{"compound": "cesium chlorochromate", "space_group": "Pnma", "method": "HSE06", "calculated Eg [eV]": 4.35}
{"compound": "ordered Hf2.5Zr0.5N2", "space_group": "C2/m", "system": "(001) surface", "method": "r2SCAN+rVV10", "specific surface energy [J/m2]": 2.64}
{"compound": "PrTeCl", "space_group": "P4/nmm", "method": "r2SCAN+rVV10", "mean atomic volume [A^3/atom]": 27.6}
{"compound": "Eu3HgO", "space_group": "Pm-3m", "method": "r2SCAN+rVV10", "magnetic moment per atom [μ_B/atom]": 4.49}